DFT results

We ran r2SCAN+rVV10 on the reaction P-O + H2S → P-SH + H-O of one molecule with one P-O bond in borophosphosilicate glass (BPSG) with 3 B and 2 P atoms per 14 Si atoms (Si28B6P4O75 cell) (at a representative 1.59 Å P–O bond, attacked P coordinated by 4 O, leaving O by 1 P and 1 Si, P–O–Si angle 129°) (remark: this method missed its lab check on reaction energies; the glass is a bond-switching model) and found that its reaction energy ΔE referenced to the isolated molecule and the bare glass, negative if favorable is 0.59 eV.

We ran RPBE//r2SCAN+rVV10 on the reaction O-H* + SiH2Cl2 → O-SiH2Cl* + HCl (first ligand exchange) on wurtzite ZnO(10-10), hydroxylated with 3.0 nm⁻² terminal OH, 3.0 nm⁻² bridging OH and 3.0 nm⁻² H2O (1.34 nm² surface cell) (remark: not checked against measurements) and found that its pre-reaction adsorption energy, negative when bound is 0.28 eV, its reaction energy from separated reactants to separated products is 0.08 eV, its best-site reaction energy including product desorption, from separated reactants to separated products (best of the sites found) is 0.09 eV, its reaction energy ΔE, separated reactants → adsorbed products (before desorption) is 0.17 eV and its ΔE_des of the gaseous product is -0.09 eV.